Computed values

[r²SCAN shifted to the HSE06 gap] Cs3(B12H12)At (space group R-3m): ordinary refractive index at 589 nm = 1.82, refractive index along the c axis at 589 nm = 1.81
[r²SCAN+rVV10] monoclinic AlBr3 (space group C2/m): m_h* (DOS) = 1.5 m0, valence band effective density of states N_v at 300 K = 4.6e+19 cm^-3, E(VB) − E(VB−1) = 0.27 eV